DFT results

At the PBE level, a neutral bismuth vacancy defect (Vac_Bi) in hexagonal Ni3InBi (P-6m2, No. 187) (30-atom cell) shows a mean outward NN displacement Δr around the defect of -1.093 angstrom and a maximum host-atom displacement Δr_max of 1.093 angstrom.

At the PBE level, a neutral niobium vacancy defect (Vac_Nb) in rhombohedral Li2TaNbO6 (R3, No. 146) (40-atom cell) shows a mean outward NN displacement Δr around the defect of 0.322 angstrom and a maximum host-atom displacement Δr_max of 0.601 angstrom.

According to r2SCAN, a neutral tungsten vacancy defect (Vac_W) (site 2 of 3) in trigonal WSiC2 (P3m1, No. 156) (48-atom cell) has a mean outward NN displacement Δr around the defect of 0.114 angstrom and a maximum host-atom displacement Δr_max of 0.158 angstrom.

At the r2SCAN level, a neutral Ga vacancy (site 2 of 2) in In3Ga2AlN6 (Cm) (36-atom cell) shows a mean outward NN displacement Δr around the defect of 0.268 angstrom and a maximum host-atom displacement Δr_max of 0.314 angstrom.

According to PBE, a neutral magnesium antisite on the zinc site (Mg_Zn) in tetragonal ordered Mg0.5Zn0.5O (P-4m2, No. 115) (64-atom cell) has a mean outward NN displacement Δr around the defect of -0.017 angstrom and a maximum host-atom displacement Δr_max of 0.019 angstrom.

According to PBE, a neutral tungsten vacancy defect (Vac_W) (site 1 of 2) in monoclinic MgZnW2O8 (P2, No. 3) (24-atom cell) has a mean outward NN displacement Δr around the defect of 0.207 angstrom and a maximum host-atom displacement Δr_max of 0.312 angstrom.

At the LDA level, a neutral silicon vacancy defect (Vac_Si) (site 2 of 2) in monoclinic ordered Ge0.25Si0.75O2 (C2/m, No. 12) (36-atom cell) shows a mean outward NN displacement Δr around the defect of 0.100 angstrom and a maximum host-atom displacement Δr_max of 0.139 angstrom.

At the PBEsol level, a neutral aluminum vacancy defect (Vac_Al) in trigonal Zr4Al2CO (P-3m1, No. 164) (32-atom cell) shows a mean outward NN displacement Δr around the defect of -0.006 angstrom and a maximum host-atom displacement Δr_max of 0.100 angstrom.